Calculated properties

rev-vdW-DF2 gives AuZnI3 (C2/m) (remark: doubtful: the cell's symmetry or starting geometry may have kept it from a lower structure) a formation energy from the elements of -0.4 eV atom⁻¹.